DFT results

r2SCAN+rVV10 predicts that one H2 molecule in amorphous SiO2 (at one cell's bottleneck, in a ring of 6 Si and 6 O atoms, centred 2.3 Å from the nearest atom of the undisturbed glass, closest contact H to O 2.42 Å) (remark: not checked against measurements; a learned potential made the glass) has an overall permeation barrier along the optimal minimum-energy path (MEP) through the glass, referenced to the isolated gas species of 0.24 eV, an activation energy for diffusion, from the most stable site to the top of the easiest path through the glass of 0.38 eV and a ΔE_ZPE for the barrier to permeation of 0.12 eV. rev-vdW-DF2 on r2SCAN+rVV10 geometries predicts that one N2 molecule in organosilicate glass (SiCOH) with two methyl groups to three Si (modelled as Si27C18O45H54) (at one cell's bottleneck, centred 2 Å from the nearest atom of the undisturbed glass, closest contact N to H 2.61 Å) (remark: not checked against measurements; the glass is a bond-switching model; the top is approximate, as no saddle converged) has an overall permeation barrier along the optimal minimum-energy path (MEP) through the glass, referenced to the isolated gas species of 0.05 eV and an activation energy for diffusion, from the most stable site to the top of the easiest path through the glass of 0.30 eV.